Computed values

| Compound | Space group | System | Method | Remark | Result |
|---|---|---|---|---|---|
| the 180° domain wall on (10-10) in wurtzite Al0.546Sc0.454N | - | the zigzag inversion boundary IDB*, one random arrangement of 216 sites | LDA on r2SCAN+rVV10 geometries | not checked against measurements | domain wall energy per unit area 171 mJ/m²; mean barrier for uniform one-step translation of the domain wall without kinks or nuclei 188 mJ/m² |
| interstitial H near the interface of amorphous Al2O3 on bixbyite In2O3(001) | - | 4.9 Å into the amorphous Al2O3 from interface 2, bonded to 1 O at charge +1, bonded to 2 Al at charge -1 | HSE | one site in one model | net spin magnetic moment in charge state -1 0.00 μ_B; H–Al bond length, the shortest bond of the H atom, in charge state -1 1.751 Å; atomic charge of H in the intrinsic atomic orbital basis, charge state -1 -0.25 e |
| R3m InGaZnO₄ with Si substituted for 6.25% of the In atoms (7.7×10²⁰ cm⁻³) | - | crystal with Ga and Zn in separate layers, periodic array of neutral dopants, at the undoped r2SCAN lattice, no spin-orbit coupling | TASK on r2SCAN geometries | not checked against measurements | Fermi level relative to the conduction band minimum of the undoped host at the same electron concentration with a jellium background 0.925 eV |
| the reaction SiHN(C(CH3)(NCH(CH3)2))(CH(CH3)2)* → SiN(C(CH3)(NCH(CH3)2))(CH(CH3)2)* + H* on Co/Si-terminated CoSi2(110) | - | - | RPBE//rev-vdW-DF2 | the saddle has no imaginary mode on a rigid slab; the surface itself rearranges | Ea from the adsorbed reactant 0.10 eV |
| amorphous indium-zinc oxide (1:1 In:Zn) | - | O atom (neighbours In at 2.15 Å (which has 5 O), In at 2.21 Å (6 O), In at 2.26 Å (6 O), In at 2.45 Å (5 O)), defect-free, quenched sample 2 | r²SCAN | not checked against measurements; a learned potential made the glass | ΔEB(O 1s, initial state) with respect to the pristine-film O average -0.07 eV |
| rutile cell of 8 TiO₂ formula units in which 4 In and 4 Sb occupy Ti sites | - | lowest arrangement found, stress-free, space group P-421m | r2SCAN+rVV10 | not checked against measurements | effective number of neighbours coordinating antimony 6; maximum displacement of antimony atoms from their ideal sites 0.02 Å; maximum displacement of oxygen atoms from their ideal sites 0.15 Å |
| beta-Si₃N₄ | - | point defect Siᵢ, net spin 1 μB at charge -3 and 0 μB at charge -4, in a metastable form at charge -3 | r²SCAN | an unsure charge correction; such values missed their lab check | E_rel (q = -3, from the q = -4 geometry) 1.00 eV; Huang–Rhys factor S for relaxation in charge state -3 from the geometry of charge state -4 20; effective vibrational quantum ħΩ at charge -3 along the generalized coordinate Q between charge states -3 and -4 44 meV; E_rel (q = -4, from the q = -3 geometry) 0.99 eV; Huang–Rhys factor S for relaxation in charge state -4 from the geometry of charge state -3 18; effective vibrational quantum ħΩ at charge -4 along the generalized coordinate Q between charge states -3 and -4 48 meV |
| Si | - | Sn(Si)–Zn(Si), charge -1, spin 1/2, about C3v symmetry, nucleus: Si with 4 Si at 2.35 to 2.36 Å, 7.67 Å from the atom with the most spin, mean of 3 alike | r2SCAN on HSE06 geometries | - | net spin within the atom's Voronoi cell 0.014 electrons |
| substitutional fluorine impurity (F_O) in an amorphous oxide of In and Zn in the atomic ratio 5:1 | - | at an O site originally bonded to Zn at 2.04 Å, In at 2.27 Å, In at 2.32 Å, In at 2.43 Å, In at 2.53 Å | HISS | a learned potential made the glass; not checked against measurements; one site in one model | (+1/-1) transition level below the conduction band -0.95 eV |
| bare Ru(0001) | - | C atom (bonded to 4 C) of intact adsorbed tBuCOOH, coverage 0.99 per nm² | r2SCAN ΔSCF on r2SCAN+rVV10 geometries | not checked against measurements; the hole is probably overscreened in this small cell; a charge-transfer final state, so the main line may lie higher | core-level C 1s binding-energy shift (relative to C bonded to 4 C in gaseous tBuCOOH, after adding the adsorbate-free surface's work function) -0.40 eV; final-state (screening) part of the C 1s shift (relative to C bonded to 4 C in gaseous tBuCOOH, after adding the adsorbate-free surface's work function) -1.55 eV |
| amorphous indium-zinc oxide (1:5 In:Zn) | - | O atom (bonded to 1 In and 3 Zn; 3.45 Å from the defect) at interstitial H (charge +1; as a hydroxyl; nearest metals Zn at 2.4 Å, Zn at 2.5 Å, Zn at 2.6 Å, Zn at 2.6 Å and Zn at 2.7 Å) | r²SCAN | such values missed their lab check; a learned potential made the glass; includes a lasting rearrangement of the glass | ¹⁷O C_Q 2.09 MHz; quadrupolar asymmetry parameter ηQ 0.81 |
| interstitial H in amorphous In-Ga-Zn oxide (In:Ga:Zn = 5:1:6) | - | 162-atom sample no. 4 | HSE06 (relaxed in HSE06) | a learned potential made the glass; the activation energy is too high, to judge by measurements | long-range migration enthalpy Em from the ground-state site, q = +1 1.06 eV |
| gas-phase reaction CHBr3 → CHBr2 + Br | - | - | ωB97M(2)//PBE0-D3(BJ) | - | bond-breaking enthalpy at 298 K 252.8 kJ/mol |
| non-polar Pbcn phase of ZrO₂ with 6.25% of the cations replaced by In and 6.25% by Ta | - | stress-free, one quasi-random Zr28In2Ta2O64 cell | r2SCAN+rVV10 | - | crystal volume per cation-sublattice site 36.56 Å³ |
| clean (110) surface of molybdenum | - | Co atom (bonded to 7 C, and to 4 Mo of the surface) of intact adsorbed CoCp2, coverage 0.89 per nm² | r2SCAN on r2SCAN+rVV10 geometries | partly dissociated, with a bond stretched by over 18% | ground-state QTAIM charge of Co 0.19 e; final-state partial charge on Co from Bader analysis, including the charge of the core hole 0.14 e; extra electrons in the adsorbate's Bader volumes with the core hole relative to the ground state (overestimate of charge transfer) 0.92 |
| Ge | Fd-3m | extrinsic stacking fault on (111) | PBEsol on r2SCAN geometries | not checked against measurements | planar fault energy 65.0 mJ/m² |